{"formula": "BaMgPdAl", "sg": "R3m", "case": "(11-20) surface, 11.2 Å film", "xc": "HSE06", "average DOS within approximately ±0.2 eV of the Fermi level [states/eV per atom]": 0.612}